First-principles data

## O interstitial near the amorphous HfO2/amorphous In3GaZn2O8 interface, 5.4 Å into the amorphous In3GaZn2O8 from interface 2, bonded to 2 O at charge +2, bonded to 2 In + 1 Zn at charge -2
DFT-r2SCAN results
remark: one site in one model; the glass itself may hold the carrier; includes a wider rearrangement of the stack; the defect moves or rebonds away from this site; not converged with the cell's size; its depth differs with its charge; the same calculation in HSE06 missed its lab check
transition level above valence band of amorphous In3GaZn2O8 (0/-2): 0.36 eV

## O interstitial near the amorphous Al2O3/amorphous In3GaZn2O8 interface, 2.2 Å into the amorphous Al2O3 from interface 1, bonded to 1 Al + 1 In + 1 O at charge +2, bonded to 2 Al + 1 In at charge -2
DFT-HSE06 results
remark: one site in one model; not converged with the cell's size; this method missed its lab check
transition level above valence band of amorphous In3GaZn2O8 (0/-1): 2.00 eV
transition level below conduction band of amorphous In3GaZn2O8 (0/-1): 0.26 eV
transition level above valence band of amorphous Al2O3 (0/-1): 1.94 eV
transition level below conduction band of amorphous Al2O3 (0/-1): 3.50 eV